Simulation summary

## amorphous HfO2 with 6.7 OH per nm², reaction O-H* + Hf(NEtMe)4 → O-Hf(NEtMe)3* + HNEtMe (Hf(NEtMe)4 = tetrakis(ethylmethylamido)hafnium) at a full inhibitor layer of acetylacetone (enol) (bound by Hacac + OH* → C5H7O2* + H2O; 3.3 per nm²), less one molecule per cell,, 1.19 nm² cell, gas at 10 Pa
transition-state theory on r2SCAN+rVV10 results
remark: not checked against measurements; crowded by its periodic images; one patch of a glass that a learned potential made; with estimated vibrations
Arrhenius activation energy of the reaction from the adsorbed state (250 °C): 1.66 eV
log10 of the prefactor of the reaction from the adsorbed state in s⁻¹ (250 °C): 8.0
log10 of the rate constant of the reaction from the adsorbed state in s⁻¹ (250 °C): -8.0

## amorphous SiO2 with 4.1 OH per nm², reaction O-H* + Ru(PhEt)(Et-chd) → O-Ru(PhEt)(Et-chd·H)* (Ru(PhEt)(Et-chd) = (1-ethyl-1,4-cyclohexadiene)(ethylbenzene)ruthenium) at a full inhibitor layer of trimethoxy(propyl)silane (bound by Si(nPr)(OMe)3 + H* → SiC5H13O2* + CH4O; 2.8 per nm²), less one molecule per cell,, 1.45 nm² cell, gas at 10 Pa
transition-state theory on optB88-vdW//r2SCAN+rVV10 results
remark: not checked against measurements; from a constrained structure, not a true saddle; one patch of a glass that a learned potential made; the slab has a lower form; with estimated vibrations
Arrhenius activation energy of the reaction from the adsorbed state (250 °C): 2.26 eV
log10 of the rate constant of the reaction from the adsorbed state in s⁻¹ (250 °C): -8.8
log10 of the reverse rate constant in s⁻¹ (250 °C): 1.6
log10 of the forward rate per site in s⁻¹, ignoring the reverse reaction (250 °C): -12.0

## clean Mo(110), reaction Hf(NMe2)4 → C8H23HfN4* + H* (by C-H scission; Hf(NMe2)4 = tetrakis(dimethylamido)hafnium), 1.12 nm² periodic slab, gas held at 10 Pa
transition-state theory on rev-vdW-DF2//r2SCAN+rVV10 results
remark: this method missed its lab check on sticking probabilities
Arrhenius activation energy of the reaction from the adsorbed state (250 °C): 0.30 eV
log10 of the rate constant of the reaction from the adsorbed state in s⁻¹ (250 °C): 10.3
log10 of the reverse rate constant in s⁻¹ (250 °C): 2.4
log10 of the reaction probability per collision (250 °C): 0.0

## amorphous Si3N4 with 4.3 NH2 and 4.3 NH per nm², reaction [C2H2N3]* + Mo(CO)6 → [C2H2N3]Mo(CO)5* + CO at a full inhibitor layer of 1,2,4-triazole (bound by triazole + NH2* → C2H2N3* + NH3; 3.4 per nm²), 1.16 nm² cell, gas at 10 Pa
transition-state theory on HSE06-D3(BJ)//r2SCAN+rVV10 results
remark: not checked against measurements; its edge-sharing tetrahedra may be unusually reactive; one patch of a glass that a learned potential made; the slab has a lower form; with estimated vibrations
Arrhenius activation energy of the reaction from the adsorbed state (250 °C): 1.29 eV
log10 of the rate constant of the reaction from the adsorbed state in s⁻¹ (250 °C): 0.6
log10 of the reverse rate constant in s⁻¹ (250 °C): 5.7
log10 of the reaction probability per collision (250 °C): -10.4